Simulation summary

intermetallic SrCo3AlGa (No. 194) was studied in HSE, where its calculated band gap equals 0.00 eV. MnFeB2 (Amm2) (+4.5% biaxial strain in the (001) plane) was studied in HSE, where its calculated band gap equals 0.00 eV. Within DFT-LDA, intermetallic Mg5Ga (No. 155) is found to have a calculated band gap of 0.00 eV. Within HSE, TaMoCN (No. 160) is found to have a calculated band gap of 0.00 eV.